Computed values

r2SCAN gives CaPtZn [Pnma] a DOS at the Fermi level of 0.33 per eV per atom. r2SCAN+rVV10 gives La$_{5}$PSe$_{4}$ [I4/mmm] a DOS at the Fermi level of 0.53 per eV per atom. r2SCAN+rVV10 gives Sn$_{2}$Se$_{3}$ (tin sesquiselenide) [R-3c] a DOS at the Fermi level of 0.56 per eV per atom. r2SCAN gives AgIn$_{2}$Al [R3m] a DOS at the Fermi level of 0.32 per eV per atom. r2SCAN gives TiCo$_{2}$Zn [Fm-3m] a DOS at the Fermi level of 0.44 per eV per atom. r2SCAN gives YMgCu$_{10}$ [Pmmm] a DOS at the Fermi level of 0.38 per eV per atom. r2SCAN predicts that CaBiIrO$_{6}$ [P-31c] has a DOS at the Fermi level of 0.28 per eV per atom. r2SCAN predicts that TiSiAs [P4/nmm] has a DOS at the Fermi level of 0.35 per eV per atom.